{"compound": "La-substituted wurtzite GaN (16.7% cation-site substitution)", "system": "biaxially strained (+1%) (0001) film, single Ga40La8N48 SQS, coherent polarization reversal through the layered hexagonal phase", "method": "r2SCAN+rVV10", "remark": "not checked against measurements", "ΔE_sw (switching barrier) [meV per formula unit]": 422.7, "energy of the switched state relative to the initial state, with the dopant sites unchanged [meV per formula unit]": 8.8, "P_s = ΔP/2 along the c axis [μC/cm2]": 116.3}
{"compound": "In-substituted wurtzite Ga0.75Sc0.25N (8.33% cation-site substitution)", "system": "σ = 0, Ga32Sc12In4N48 SQS (one configuration), homogeneous P reversal, wurtzite → h-BN-like → inverted wurtzite", "method": "PBEsol", "remark": "not checked against measurements", "ΔE_sw (switching barrier) [meV per formula unit]": 241.9, "energy of the switched state relative to the initial state, with the dopant sites unchanged [meV per formula unit]": 5.1, "P_s = ΔP/2 along the c axis [μC/cm2]": 119.6}
{"compound": "B-substituted wurtzite Al0.75Sc0.25N (8.33% cation-site substitution)", "system": "(0001) film biaxially strained by -3%, one Al32Sc12B4N48 SQS, P reversal in 48 f.u., lowest path found, path unconstrained", "method": "PBEsol", "remark": "not checked against measurements", "ΔE_sw (switching barrier) [meV per formula unit]": 45.4}
{"compound": "B4-type AlN with 41.7% of its cation sites occupied by Sc, columnar dopant ordering along the c axis", "system": "free of stress, Al28Sc20N48 per cell, coherent 180° polarization switching through the hexagonal layered form", "method": "r2SCAN+rVV10", "remark": "not checked against measurements", "ΔE_sw (switching barrier) [meV per formula unit]": 73.7, "energy of the switched state relative to the initial state, with the dopant sites unchanged [meV per formula unit]": -0.1}
{"compound": "wz-AlN with Hf and compensating vacancies on 6.25% and 2.08% of the cation lattice sites, respectively", "system": "σ = 0, Al44Hf3N48 SQS (one configuration), homogeneous P reversal, wurtzite → h-BN-like → inverted wurtzite", "method": "r2SCAN", "remark": "not checked against measurements", "ΔE_sw (switching barrier) [meV per formula unit]": 187.3, "energy of the switched state relative to the initial state, with the dopant sites unchanged [meV per formula unit]": 2.5, "P_s = ΔP/2 along the c axis [μC/cm2]": 128.1}
{"compound": "Lu,Ta-codoped polar orthorhombic HfO2 (Pca2₁) with 6.25% Lu and 6.25% Ta on the cation sites", "system": "fully relaxed, one Hf28Lu2Ta2O64 SQS, uniform switching through the tetragonal P4_2/nmc structure", "method": "PBEsol", "remark": "not checked against measurements", "ΔE_sw (switching barrier) [meV per formula unit]": 76.6, "energy of the switched state relative to the initial state, with the dopant sites unchanged [meV per formula unit]": -2.6, "P_s = ΔP/2 along the c axis [μC/cm2]": 54.3}
{"compound": "Sm-doped polar orthorhombic ZrO2 (Pca2₁) with Sm on 6.25% of cation sites and charge-compensating vacancies on 1.56% of O sites", "system": "0 GPa, one Zr30Sm2O63 quasirandom supercell, lowest of the unconstrained ferroelectric switching paths found, 32 formula units", "method": "PBEsol", "remark": "not checked against measurements", "ΔE_sw (switching barrier) [meV per formula unit]": 27.5}
{"compound": "polar orthorhombic (Pca21) Hf0.5Zr0.5O2 with La on 6.25% of the cation sites and Ta on 6.25% of the cation sites", "system": "stress-free, one quasi-random Hf14Zr14La2Ta2O64 cell, lowest unconstrained path found for polarization reversal in 32 formula units", "method": "HSE06 on r2SCAN+rVV10 geometries", "remark": "not checked against measurements", "ΔE_sw (switching barrier) [meV per formula unit]": 32.1}
{"compound": "Ca-Hf co-doped wurtzite AlN with 16.7% Ca and 16.7% Hf on the cation sites", "system": "0 GPa, one Al32Ca8Hf8N48 quasirandom supercell, lowest of the unconstrained ferroelectric switching paths found, 48 formula units", "method": "PBEsol", "remark": "not checked against measurements", "ΔE_sw (switching barrier) [meV per formula unit]": 39.0}
{"compound": "Gd-doped polar orthorhombic ZrO2 (Pca2₁) with Gd on 6.25% of cation sites and charge-compensating vacancies on 1.56% of O sites", "system": "(001) film biaxially strained by -2%, one Zr30Gd2O63 SQS, P reversal in 32 f.u., lowest path found, path unconstrained", "method": "r2SCAN", "remark": "not checked against measurements", "ΔE_sw (switching barrier) [meV per formula unit]": 20.2}
{"compound": "polar orthorhombic (Pca21) Hf0.5Zr0.5O2 with Ga on 6.25% of the cation sites and compensating vacancies on 1.56% of the O sites", "system": "(111) film at +1% biaxial strain, one quasi-random Hf15Zr15Ga2O63 cell, uniform polarization reversal through the tetragonal structure", "method": "HSE06 on r2SCAN+rVV10 geometries", "remark": "not checked against measurements; the tetragonal structure is distorted", "ΔE_sw (switching barrier) [meV per formula unit]": 39.0}
{"compound": "B-substituted wurtzite GaN (12.5% cation-site substitution)", "system": "σ = 0, Ga42B6N48 SQS (one configuration), homogeneous P reversal, wurtzite → h-BN-like → inverted wurtzite", "method": "r2SCAN", "remark": "not checked against measurements", "ΔE_sw (switching barrier) [meV per formula unit]": 405.4, "energy of the switched state relative to the initial state, with the dopant sites unchanged [meV per formula unit]": 1.2}
{"compound": "Mn-doped polar orthorhombic HfO2 (Pca2₁) with Mn on 3.12% of cation sites and charge-compensating vacancies on 1.56% of O sites", "system": "zero stress, one Hf31MnO63 SQS supercell, coherent switching, oxygen moving across the cation planes, Pbcm pathway", "method": "r2SCAN+rVV10", "remark": "not checked against measurements", "ΔE_sw (switching barrier) [meV per formula unit]": 161.0, "energy of the switched state relative to the initial state, with the dopant sites unchanged [meV per formula unit]": 0.0, "P_s = ΔP/2 along the c axis [μC/cm2]": 66.5}
{"compound": "polar orthorhombic (Pca21) ZrO2 with Ge on 6.25% of the cation sites", "system": "film orientation (111), biaxial strain +1%, one Zr30Ge2O64 SQS, switching path: uniform, polar ↔ spacer layer swap", "method": "LDA", "remark": "not checked against measurements", "ΔE_sw (switching barrier) [meV per formula unit]": 14.0, "energy of the switched state relative to the initial state, with the dopant sites unchanged [meV per formula unit]": 0.0, "P_s = ΔP/2 along the c axis [μC/cm2]": 45.1}
{"compound": "Mn-doped polar orthorhombic HfO2 (Pca2₁) with Mn on 6.25% of cation sites and charge-compensating vacancies on 3.12% of O sites", "system": "0 GPa, one Hf30Mn2O62 quasirandom supercell, lowest of the unconstrained ferroelectric switching paths found, 32 formula units", "method": "r2SCAN+rVV10", "remark": "not checked against measurements", "ΔE_sw (switching barrier) [meV per formula unit]": 32.4}
{"compound": "Zn-Si co-doped wurtzite Al0.75Sc0.25N with 2.08% Zn and 2.08% Si on the cation sites", "system": "σ = 0, Al34Sc12SiZnN48 SQS (one configuration), homogeneous P reversal, wurtzite → h-BN-like → inverted wurtzite", "method": "LDA", "remark": "not checked against measurements", "ΔE_sw (switching barrier) [meV per formula unit]": 88.0, "energy of the switched state relative to the initial state, with the dopant sites unchanged [meV per formula unit]": 6.6, "P_s = ΔP/2 along the c axis [μC/cm2]": 118.1}
{"compound": "polar orthorhombic (Pca21) HfO2 with Mg on 3.12% of the cation sites and compensating vacancies on 1.56% of the O sites", "system": "(111) film at -3% biaxial strain, one quasi-random Hf31MgO63 cell, uniform polarization reversal with the polar and spacer layers swapping roles", "method": "LDA", "remark": "not checked against measurements", "ΔE_sw (switching barrier) [meV per formula unit]": 52.0, "energy of the switched state relative to the initial state, with the dopant sites unchanged [meV per formula unit]": 34.1, "P_s = ΔP/2 along the c axis [μC/cm2]": 58.7}
{"compound": "cation–anion codoped Pca2₁ ZrO2 (Nb on 12.5% of cation sites, N on 6.25% of anion sites)", "system": "no applied stress, Zr28Nb4O60N4 quasirandom supercell (one configuration), homogeneous reversal via polar-spacer layer interchange", "method": "LDA", "remark": "not checked against measurements", "ΔE_sw (switching barrier) [meV per formula unit]": 66.7, "energy of the switched state relative to the initial state, with the dopant sites unchanged [meV per formula unit]": 36.5, "P_s = ΔP/2 along the c axis [μC/cm2]": 59.9}
{"compound": "wz-Al0.75Sc0.25N with Ge and compensating vacancies on 18.8% and 6.25% of the cation lattice sites, respectively", "system": "0 GPa, one Al24Sc12Ge9N48 quasirandom supercell, lowest of the unconstrained ferroelectric switching paths found, 48 formula units", "method": "HSE06 on r2SCAN+rVV10 geometries", "remark": "not checked against measurements", "ΔE_sw (switching barrier) [meV per formula unit]": 49.4}
{"compound": "Cd-substituted wurtzite ZnO (25% cation-site substitution)", "system": "σ = 0, Zn36Cd12O48 SQS (one configuration), homogeneous P reversal, wurtzite → h-BN-like → inverted wurtzite", "method": "r2SCAN+rVV10", "remark": "not checked against measurements", "ΔE_sw (switching barrier) [meV per formula unit]": 93.7, "energy of the switched state relative to the initial state, with the dopant sites unchanged [meV per formula unit]": 0.9, "P_s = ΔP/2 along the c axis [μC/cm2]": 79.0}
{"compound": "Ba-doped polar orthorhombic Hf0.5Zr0.5O2 (Pca2₁) with Ba on 3.12% of cation sites and charge-compensating vacancies on 1.56% of O sites", "system": "zero stress, one Zr16Hf15BaO63 SQS supercell, coherent switching, oxygen moving across the cation planes, Pbcm pathway", "method": "r2SCAN+rVV10", "remark": "not checked against measurements", "ΔE_sw (switching barrier) [meV per formula unit]": 142.2, "energy of the switched state relative to the initial state, with the dopant sites unchanged [meV per formula unit]": 0.7, "P_s = ΔP/2 along the c axis [μC/cm2]": 64.0}
{"compound": "Y,Ge-codoped polar orthorhombic (Pca2_1) ZrO2 with Y on 6.25% and Ge on 3.12% of the cation sites and compensating vacancies on 1.56% of the O sites", "system": "fully relaxed, one Zr29Y2GeO63 SQS, uniform switching through the tetragonal P4_2/nmc structure", "method": "LDA", "remark": "not checked against measurements", "ΔE_sw (switching barrier) [meV per formula unit]": 28.4, "energy of the switched state relative to the initial state, with the dopant sites unchanged [meV per formula unit]": 25.3, "P_s = ΔP/2 along the c axis [μC/cm2]": 45.7}
{"compound": "Al,Ta-codoped polar orthorhombic HfO2 (Pca2₁) with 12.5% Al and 12.5% Ta on the cation sites", "system": "zero stress, one Hf24Al4Ta4O64 SQS supercell, coherent switching, oxygen moving across the cation planes, Pbcm pathway", "method": "r2SCAN+rVV10", "remark": "not checked against measurements", "ΔE_sw (switching barrier) [meV per formula unit]": 161.0, "energy of the switched state relative to the initial state, with the dopant sites unchanged [meV per formula unit]": 2.3, "P_s = ΔP/2 along the c axis [μC/cm2]": 83.1}
{"compound": "polar orthorhombic (Pca21) HfO2 with Ca on 3.12% of the cation sites and compensating vacancies on 1.56% of the O sites", "system": "(111) film at +1% biaxial strain, one quasi-random Hf31CaO63 cell, lowest unconstrained path found for polarization reversal in 32 formula units", "method": "HSE06 on r2SCAN+rVV10 geometries", "remark": "not checked against measurements", "ΔE_sw (switching barrier) [meV per formula unit]": 53.8}
{"compound": "Y,Sc-codoped polar orthorhombic (Pca2_1) HfO2 with Y on 3.12% and Sc on 3.12% of the cation sites and compensating vacancies on 1.56% of the O sites", "system": "0 GPa, one Hf30YScO63 quasirandom supercell, lowest of the unconstrained ferroelectric switching paths found, 32 formula units", "method": "r2SCAN+rVV10", "remark": "not checked against measurements", "ΔE_sw (switching barrier) [meV per formula unit]": 51.2}
{"compound": "cation–anion codoped Pca2₁ HfO2 (Sc on 12.5% of cation sites, F on 6.25% of anion sites)", "system": "fully relaxed, one Hf28Sc4O60F4 SQS, uniform switching through the tetragonal P4_2/nmc structure", "method": "PBEsol", "remark": "not checked against measurements; the tetragonal structure is distorted", "ΔE_sw (switching barrier) [meV per formula unit]": 80.1, "energy of the switched state relative to the initial state, with the dopant sites unchanged [meV per formula unit]": 3.9, "P_s = ΔP/2 along the c axis [μC/cm2]": 49.7}
{"compound": "25% Zr-substituted polar orthorhombic HfO2 (Pca21) with layer-by-layer dopant filling of adjacent cation planes normal to a", "system": "stress: 0, cell: Hf24Zr8O64, polarization switching: homogeneous, path: via tetragonal", "method": "HSE06 on r2SCAN+rVV10 geometries", "remark": "not checked against measurements", "ΔE_sw (switching barrier) [meV per formula unit]": 69.2}
{"compound": "polar orthorhombic (Pca21) ZrO2 with Lu on 12.5% of the cation sites and Nb on 12.5% of the cation sites", "system": "stress-free, one quasi-random Zr24Lu4Nb4O64 cell, uniform polarization reversal with oxygen crossing the cation planes, through Pbcm", "method": "LDA", "remark": "not checked against measurements", "ΔE_sw (switching barrier) [meV per formula unit]": 125.1, "energy of the switched state relative to the initial state, with the dopant sites unchanged [meV per formula unit]": -0.1, "P_s = ΔP/2 along the c axis [μC/cm2]": 65.6}
{"compound": "polar orthorhombic (Pca21) Hf0.25Zr0.75O2 with Ce on 6.25% of the cation sites", "system": "zero stress, one Zr23Hf7Ce2O64 SQS supercell, coherent switching, oxygen moving across the cation planes, Pbcm pathway", "method": "r2SCAN+rVV10", "remark": "not checked against measurements", "ΔE_sw (switching barrier) [meV per formula unit]": 136.6, "energy of the switched state relative to the initial state, with the dopant sites unchanged [meV per formula unit]": -0.4, "P_s = ΔP/2 along the c axis [μC/cm2]": 68.2}
{"compound": "Sc-substituted wurtzite GaN (25% cation-site substitution)", "system": "biaxially strained (+1%) (0001) film, single Ga36Sc12N48 SQS, coherent polarization reversal through the layered hexagonal phase", "method": "r2SCAN", "remark": "not checked against measurements", "ΔE_sw (switching barrier) [meV per formula unit]": 334.9, "energy of the switched state relative to the initial state, with the dopant sites unchanged [meV per formula unit]": 2.3}
{"compound": "Gd-doped polar orthorhombic Hf0.5Zr0.5O2 (Pca2₁) with Gd on 6.25% of cation sites and charge-compensating vacancies on 1.56% of O sites", "system": "film orientation (001), biaxial strain -2%, one Hf15Zr15Gd2O63 SQS, switching path: uniform, polar ↔ spacer layer swap", "method": "r2SCAN+rVV10", "remark": "not checked against measurements", "ΔE_sw (switching barrier) [meV per formula unit]": 53.6, "energy of the switched state relative to the initial state, with the dopant sites unchanged [meV per formula unit]": 26.0, "P_s = ΔP/2 along the c axis [μC/cm2]": 55.0}
{"compound": "Lu,Ta-codoped polar orthorhombic HfO2 (Pca2₁) with 3.12% Lu and 3.12% Ta on the cation sites", "system": "no applied stress, Hf30LuTaO64 quasirandom supercell (one configuration), homogeneous reversal via polar-spacer layer interchange", "method": "r2SCAN", "remark": "not checked against measurements; another path to the same state is lower", "ΔE_sw (switching barrier) [meV per formula unit]": 59.7}